Simulation summary

r²SCAN+U run on NpO8PuY2 in #2 finished: magnetic polarization J = 0.38 T
r²SCAN run on BiCa12Pd6 in #204 finished: mass per unit volume = 4.04 g/cc
r²SCAN+rVV10 run on BaCaMnTe3 in #63 finished: b-axis hole mass mh,b = 1.1 m_e, m*h,∥c = 2.5 m_e, hole mass along the a-axis = 2.7 m_e
r²SCAN run on La3AlGe3 in Imm2 (remark: metallic, and in good metals electrons carry most of the heat) finished: B/G = 1.63, P-wave velocity VP = 4.52 km s⁻¹, transverse sound velocity = 2.63 km s⁻¹, Debye-averaged speed of sound = 2.91 km s⁻¹, Debye temperature θD = 294 K, minimum phonon thermal conductivity = 0.62 W m-1 K-1
HSE06 run on CsO4OsRb2 in #119 finished: calculated lowest direct bandgap = 1.76 eV
r²SCAN run on AgRh5Zn6 in #71 finished: plasma energy = 4.99 eV, root-mean-square Fermi velocity = 5.75 ×10⁵ m/s, electrical resistivity times electron MFP = 12.9 ×10⁻¹⁶ Ω m², smallest principal plasma frequency = 4.60 eV, ħω_p (max) = 5.53 eV, ρλ product along the best axis = 11.1 ×10⁻¹⁶ Ω m²
r²SCAN run on Ca4GeZn3 in #166 finished: C11 = 80.4 GPa, C12 = 25.9 GPa, C13 = 15.3 GPa, C33 = 86.8 GPa, C44 = 20.8 GPa, C14 = -10.8 GPa
r²SCAN+rVV10 run on Ge2S5Tl2 in #15 finished: formation enthalpy = -0.48 eV atom⁻¹
r²SCAN run on Ga2NiTb in #63 finished: Ga 4p orbital occupancy per atom = 2.3, centre of gravity of the occupied Ga 4p states with respect to the Fermi energy = -2.91 eV
r²SCAN run on LaZn2Al4 in Cmmm finished: position of the reflectivity dip = 390 nm, reflectance at the dip minimum = 67 %
r²SCAN run on Bi2NaO6Sc in #146 finished: hole eff. mass (ab plane) = 6.7 m_e, m*h,∥c = 0.72 m_e
r²SCAN run on Ba2Ir4SbSn3 in #115 finished: total DOS at the Fermi energy calculated with SOC = 0.51 per eV per atom
r²SCAN+rVV10 run on AsBiCa2Cs2 in #99 finished: electron DOS effective mass = 0.22 m_e, NC (300 K) = 2.5e+18 cm⁻³, energy distance from the lowest conduction band to the next = 0.12 eV, mh* = 2.2 m_e, mdh* = 6.0 m_e, effective valence band density of states (300 K) = 3.6e+20 cm⁻³
r²SCAN run on NiPtRhZn in #119 finished: average interband contribution to Im(ε) in the 800–2500 nm range = 40
r²SCAN run on AlAu4P10 in #160 finished: calculated band-gap energy (incl. SOC) = 0.00 eV
r²SCAN run on MoTi in #38 finished: mean Bader atomic volume of titanium = 11.6 Å^3, mean Bader atomic volume of molybdenum = 20.2 Å^3
r²SCAN run on CoIn3Tm8 in #186 finished: In 5p orbital occupancy per atom = 2.6, centre of gravity of the occupied In 5p states with respect to the Fermi energy = -1.89 eV
r²SCAN run on Na3Cu(CO3)(PO4) in P21/m finished: formation enthalpy = -1.95 eV atom⁻¹
r²SCAN run on ordered LaIn1.5Ga0.5 in #69 finished: position of the reflectivity dip = 520 nm, reflectance at the dip minimum = 42 %
r²SCAN run on Br2EuH2Yb in #99 finished: mean Bader atomic volume of europium = 19.6 Å^3, mean Bader atomic volume of ytterbium = 16.9 Å^3, mean Bader atomic volume of hydrogen = 9.5 Å^3, mean Bader atomic volume of bromine = 32.9 Å^3
r²SCAN run on CaInMgSn in #47 finished: R(450 nm) = 66 %, R(550 nm) = 70 %, R(633 nm) = 73 %, R(650 nm) = 74 %
r²SCAN+U run on Mg2NiO6W in #146 finished: avg. Bader charge (Mg) = 1.76 e, avg. Bader charge (Ni) = 1.37 e, avg. Bader charge (W) = 3.20 e, avg. Bader charge (O) = -1.35 e
r²SCAN run on CoMnNi2 in #123 finished: formation enthalpy = -0.13 eV atom⁻¹
r²SCAN+U run on CuNiPt2O6 in Cmmm finished: band-gap shift per unit pressure = 8.4 meV/GPa, calculated band-gap deformation potential dE_g/d ln V = -1.85 eV, calculated aV (lowest direct gap) = -1.90 eV, bulk modulus −V(∂P/∂V) = 220 GPa